DFT results

Crystal, Space group, Theory, Net magnetic moment [μB/atom]
CuAcO3, "Pm-3m, no. 221", r²SCAN, 0.00
BeHgF4, "I41/a, no. 88", r²SCAN, 0.00